TiCu2Zn3 (space group P6_3/mmc); r²SCAN; average atomic basin volume of titanium from Bader analysis 10.7 Å3; average atomic basin volume of copper from Bader analysis 14.5 Å3; average atomic basin volume of zinc from Bader analysis 14.1 Å3
strontium manganite (space group C222_1); r2SCAN+U; 3d orbital population per Mn atom (occupied states) 4.8; occupied Mn 3d band center relative to the valence band maximum -3.84 eV; 2p orbital population per O atom (occupied states) 5.1; occupied O 2p band center relative to the valence band maximum -2.38 eV
Rh2PdSn (space group P4/mmm); r²SCAN; (ρλ)_max (worst transport axis) 9.48 ×10⁻¹⁶ Ω m²
Mg4Zn3 (space group I4/mmm); r²SCAN; mean atoms-in-molecules (AIM) charge on Mg 0.98 e; mean atoms-in-molecules (AIM) charge on Zn -1.30 e
ZnMnTeSe (space group R3m); r2SCAN+rVV10; hole effective mass in the ab plane 0.42 m₀; effective hole mass along the crystallographic c axis 3.5 m₀
Hf3NiAu2Al3 (space group P-62m); r²SCAN; L* (CIELAB colour) 78; a* value -1; b* (CIELAB color) 3; chroma (C*ab) 3
Cu2TeBr6 (space group R-3); HSE06; computed direct band gap 2.40 eV; computed Eg^SOC 1.99 eV; computed min. direct gap (incl. SOC) 2.14 eV
FrIO3 (space group R3m); r2SCAN shifted to the HSE06 gap; RI at 589 nm (polarization ⊥ c) 1.95; RI at 589 nm (along c) 1.77
YScGa2 (space group Amm2); r²SCAN; shear elastic modulus 48.7 GPa; E-modulus 120 GPa; Poisson's ratio 0.24; mass per unit volume 5.16 g/cm^3; bulk modulus 76.0 GPa; A^U 0.41
C10H8CuN2O6PV (space group P-1); r2SCAN+rVV10; average atomic basin volume of nitrogen from Bader analysis 12.4 Å3; average atomic basin volume of hydrogen from Bader analysis 5.9 Å3; average atomic basin volume of copper from Bader analysis 10.6 Å3; average atomic basin volume of vanadium from Bader analysis 7.8 Å3; average atomic basin volume of carbon from Bader analysis 10.3 Å3; average atomic basin volume of phosphorus from Bader analysis 2.8 Å3
Na2BaCaBr6 (space group R3); r2SCAN+rVV10; average volume per atom 32.7 Å³ per atom
NiTe2O5 (space group Pnma); r2SCAN+U; bulk modulus divided by modulus of rigidity 2.12; compressional wave velocity 4.04 km s⁻¹; shear wave velocity 2.17 km s⁻¹; mean acoustic wave velocity 2.43 km s⁻¹; Debye temperature TD 297 K; minimum lattice thermal conductivity κ_min 0.79 W m⁻¹ K⁻¹